Relaxed structures from a DFT study of Nb on Mo's site next to interstitial H in MoS2 (P63/mmc); 2H polytype, at the measured lattice

They can include metastable forms, forms that only their symmetry keeps from distorting, and reference structures, such as a clean host or a free molecule. Many lattices were held, and may come from another functional. Learned potentials proposed many of the starting structures, and made any amorphous part.

A supercell with the defect (1 H, 39 Mo, 1 Nb and 80 S atoms), relaxed in r2SCAN:
121
Lattice="12.676 0 0 1.5845 -2.7444 -12.324 1.5845 13.7222 0" pbc="T T T"
S 3.16 -1.829 -10.803
S 6.32 -1.811 -10.811
S 9.512 -1.81 -10.811
S 12.672 -1.827 -10.802
S 4.74 0.916 -10.808
S 7.915 0.916 -10.805
S 11.09 0.92 -10.806
S 14.258 0.91 -10.807
S 6.322 3.645 -10.807
S 12.68 3.647 -10.807
S 3.162 3.655 -10.807
S 9.501 3.655 -10.801
S 4.739 6.397 -10.805
S 7.877 6.37 -10.828
S 11.125 6.371 -10.828
S 14.262 6.398 -10.805
S 3.162 9.147 -10.803
S 6.319 9.147 -10.804
S 12.682 9.149 -10.803
S 9.501 9.181 -10.784
Mo 7.916 -0.91 -9.253
Mo 6.323 1.823 -9.251
Mo 9.502 1.828 -9.25
Nb 9.5 7.259 -9.253
Mo 1.579 -0.914 -9.248
Mo 4.741 -0.904 -9.248
Mo 11.09 -0.901 -9.248
Mo 3.16 1.829 -9.25
Mo 12.678 1.825 -9.25
Mo 4.743 4.566 -9.25
Mo 7.9 4.552 -9.249
Mo 11.101 4.553 -9.249
Mo 14.258 4.568 -9.25
Mo 3.162 7.314 -9.249
Mo 6.314 7.315 -9.249
Mo 12.687 7.316 -9.249
Mo 4.742 10.063 -9.247
Mo 7.871 10.103 -9.25
Mo 11.13 10.104 -9.249
Mo 14.26 10.064 -9.247
S 9.5 9.185 -7.782
S 1.581 0.913 -7.692
S 4.74 0.92 -7.692
S 7.915 0.916 -7.697
S 11.09 0.924 -7.693
S 6.321 3.644 -7.693
S 12.681 3.646 -7.692
S 3.161 3.656 -7.693
S 9.501 3.653 -7.698
S 4.739 6.396 -7.694
S 7.873 6.367 -7.675
S 11.128 6.368 -7.675
S 14.262 6.398 -7.693
S 3.163 9.146 -7.693
S 6.313 9.145 -7.694
S 12.688 9.146 -7.694
S 4.743 11.896 -7.692
S 7.905 11.92 -7.69
S 11.096 11.922 -7.69
S 14.258 11.898 -7.693
H 9.495 9.381 -6.434
S 1.588 -0.912 -4.633
S 4.757 -0.91 -4.632
S 7.926 -0.908 -4.632
S 11.096 -0.909 -4.633
S 3.173 1.833 -4.634
S 6.341 1.833 -4.634
S 9.51 1.834 -4.634
S 12.68 1.833 -4.634
S 1.589 4.577 -4.635
S 4.757 4.577 -4.635
S 7.925 4.577 -4.634
S 11.096 4.577 -4.634
S 3.173 7.322 -4.635
S 6.34 7.322 -4.633
S 9.511 7.319 -4.63
S 12.682 7.321 -4.634
S 4.756 10.066 -4.632
S 7.923 10.069 -4.624
S 11.099 10.069 -4.625
S 14.266 10.066 -4.633
Mo 1.588 0.919 -3.079
Mo 4.756 0.919 -3.078
Mo 7.926 0.92 -3.078
Mo 11.096 0.92 -3.079
Mo 3.172 3.663 -3.08
Mo 6.341 3.663 -3.08
Mo 9.511 3.664 -3.079
Mo 12.68 3.663 -3.08
Mo 1.589 6.407 -3.08
Mo 4.757 6.407 -3.08
Mo 7.924 6.406 -3.079
Mo 11.098 6.407 -3.079
Mo 6.339 9.149 -3.076
Mo 12.683 9.149 -3.077
Mo 3.173 9.152 -3.078
Mo 9.511 9.15 -3.07
Mo 4.757 11.896 -3.078
Mo 7.927 11.901 -3.075
Mo 11.095 11.901 -3.076
Mo 14.264 11.896 -3.078
S 3.171 1.834 -1.524
S 6.341 1.835 -1.523
S 9.511 1.836 -1.524
S 12.68 1.834 -1.524
S 1.589 4.578 -1.525
S 4.757 4.577 -1.525
S 7.925 4.578 -1.524
S 11.096 4.577 -1.524
S 3.173 7.321 -1.524
S 6.34 7.32 -1.522
S 9.511 7.318 -1.522
S 12.682 7.321 -1.523
S 1.589 10.067 -1.523
S 4.756 10.067 -1.522
S 7.924 10.068 -1.52
S 11.098 10.068 -1.522
S 3.172 12.812 -1.523
S 6.34 12.813 -1.522
S 9.511 12.814 -1.52
S 12.681 12.814 -1.523
